[ωB97M-V//ωB97X-D3(BJ)] gaseous PbS, name: lead monosulfide: Pb 6p character of the added electron's orbital in the geometry-optimised anion = 78 %, S 3p character of the added electron's orbital in the geometry-optimised anion = 18 %, r.m.s. radius of the attached electron's orbital in the geometry-optimised anion = 2.4 angstrom